First-principles data

1. monoclinic Rb₃Ce₂USe₆ (space group C2/m, no. 12): r2SCAN+rVV10 magnetization 0.15 T
2. tetragonal K₂CeReO₆ (space group P4mm, no. 99): r2SCAN+U density of states effective mass for electrons 8.3 m_e, electron effective density of states (Nc) at 300 K 6e+20 per cm³, spacing of the two lowest conduction bands in the spin channel of the CBM 0.34 eV, hole eff. mass 1.0 m_e, m*_DOS,h 1.7 m_e, NV (300 K) 5.8e+19 per cm³